InMe3 adsorbed on bare Pd(111), coverage 0.95 per nm², reacted: split into InCH3 (on Pd) and 2 × CH3 (on Pd), 2 In-C bonds opened
functional: rev-vdW-DF2
length of the shortest adsorbate-to-surface In-Pd bond: 2.60 angstrom